- SeO₂ in Cccm: r2SCAN+rVV10 density 3.54 g/cm3, energy relative to competing phases 46 meV/atom, E_coh per atom 3.51 eV/atom; vs observed: SeO2 (downeyite, P42/mbc): density = 4.15 g/cm³
- Bi₂Ni₂O₅ in P-1: r2SCAN+U+rVV10 E_f -1.3 eV/atom